| compound | symmetry | system | theory | result |
|---|---|---|---|---|
| Ba-Sr-Bi compound BaSrBi | Imm2 | (0 1 0) surface, 5.3 Å thick film | DFT-PBE | ionization potential 0.3 eV |
| Ni-Fe compound NiFe | R-3m | (11-20) surface, 7.6 Å thick film | DFT-PBE | net moment 1.7 μB per atom |